Computed values

At the r2SCAN level, a pair of substitutional Ti and S atoms on the Ru sublattice of Ru (ruthenium) [P6_3/mmc, #194] (separated by 2.60 Å, their lattice sites by 2.71 Å, 2 host atoms adjacent to both, 96-site supercell) shows a closest S-Ru contact of 2.28 angstrom and an off-centre shift of sulfur relative to its lattice site of 0.48 angstrom.